Computed values

| Compound | Space group | Case | Functional | Remark | ¹⁸¹Ta isotropic hyperfine constant a [MHz] |
|---|---|---|---|---|---|
| ordered Hf₀.₅Zr₀.₅O₂ | Pc | Ta_Hf–Sc_Hf complex, polar orthorhombic phase, Hf and Zr in alternate (001) planes, charge -1, spin 1/2, about C1 symmetry, nucleus: Ta with 7 O at 2.04 to 2.28 Å, part of the defect and with the most spin | PBEsol on HSE06 geometries | transition-metal guests' couplings missed their lab check; much of the isotropic part may be the PAW potential's error; the PAW potential made test molecules' isotropic parts too large; the orbital term is left out, and may be large; the isotropic part lacks core polarization | -244 |